At the r2SCAN on HSE06 geometries level, Ir incorporated on the Ga sublattice (Ir_Ga) in hexagonal gallium(III) nitride (charge -1, spin 3/2, about C3v symmetry, nucleus: Ga with 4 N at 1.93 to 1.95 Å, 6.38 Å from the atom with the most spin, mean of 6 alike) (remark: the isotropic part lacks core polarization; in a test radical the isotropic part was over 25% off the all-electron value) shows an isotropic hyperfine parameter a(⁶⁹Ga) of 3.51 MHz and a ⁶⁹Ga anisotropic hyperfine parameter b (A∥ = a + 2b) of 0.18 MHz.